formula  symmetry  system  method  remark  result
TiSe  Pnma  (001) surface, 12.3 Å film  r²SCAN  -  work function 3.96 eV
sinoite (disilicon dinitride oxide)  -  -  PBE+D3(BJ)  -  calculated widest gap near the Fermi level 5.053 eV; calculated gap between filled and empty levels 5.053 eV
monoclinic ordered Ga₀.₈₇₅Al₀.₁₂₅Sb₀.₁₂₅P₀.₂₅As₀.₆₂₅  Pm  -  PBEsol  -  volume 22.7 Å³ per atom
hexagonal La₂Ir₂I  P6₃/mmc  -  optB88-vdW  -  density of states within about 0.4 eV of the Fermi level 0.612 states/eV per atom
cubic ordered Mg₀.₇₅Cd₀.₂₅O  P4̄3m  -  PBEsol  -  bulk modulus 117 GPa
monoclinic BiSb₃Te₆  Pm  sheet, 1-layer  PBEsol+D3  -  electron affinity 4.34 eV
(010)-oriented monoclinic CaSc₂ZrO₆ surface  P2₁/c  7.7 Å thick film  PBEsol  -  calculated smallest direct gap 3.770 eV
rhombohedral Hf₅CN₄  R3̄m  V(N)⁰ (site 1 of 2), 30-atom supercell  LDA  -  density of states within about 0.4 eV of the Fermi level 0.267 states/eV per atom
TiWCS  P-6m2  neutral S vacancy (next to 6 W), 32-atom cell, from the pure elements  PBEsol  -  defect formation energy 0.86 eV
monoclinic GeCSi₆  Pm  -  PET-OMAD-S (machine-learned potential)  -  energy of mixing from GeSi3 and CSi3 in the R3m structure 40.48 meV/atom
monoclinic ZrWO₅  Pm  -  PBEsol  -  volume 13.6 Å³ per atom
InGaAsP  P3m1  (11-20) surface, 8.3 Å film  PBE0@PBE  -  ionization potential 5.98 eV
Sn2S2SeTe  P1  -  rVV10  -  density of states within about 0.4 eV of the Fermi level 0.274 states/eV per atom
(112̄0)-oriented trigonal Si₂CGe surface  P3m1  3.5 Å thick film  optB88-vdW  doubtful: it includes the strain energy of another functional's geometry  surface energy 0.89 J/m²
orthorhombic HfGeSi₂O₈  C222  -  PBEsol  -  density 5.789 g/cm³; mean distance to the nearest neighbour 1.819 Å; lattice constant a 5.171 Å; lattice constant b 9.320 Å; lattice constant c 5.182 Å; mean distance from Hf to its 6 nearest neighbours 2.017 Å
AlN  -  (10-10) film, about 8 Å thick  HSE06@PBE  -  ionization potential 6.56 eV